MS1 run on Cd₂HgSSe₂ (No. 36), (110) surface, d_slab = 12.8 Å (remark: doubtful: it includes the strain energy of another functional's geometry) finished: γ_surf = 0.19 J m-2
PBEsol run on Cs₂IrClBr₅ (No. 107), iron substitutional on iridium, 1 out of 4 finished: density of states within about 0.4 eV of the Fermi energy = 0.650 states/eV per atom, spin polarisation of the electronic states near the Fermi level = -37.04 %, net spin magnetisation per cell = 4.967 μ_B, largest local magnetic moment (spin contribution) = 2.025 μ_B
PBEsol run on ordered In₀.₂Ga₀.₂Al₀.₆P (No. 44), (010) surface, d_slab = 7.8 Å finished: γ_surf = 0.89 J m-2
PBEsol run on Ti₅NbZn₆ (No. 71), (001) surface, d_slab = 5.9 Å finished: workfunction = 3.94 eV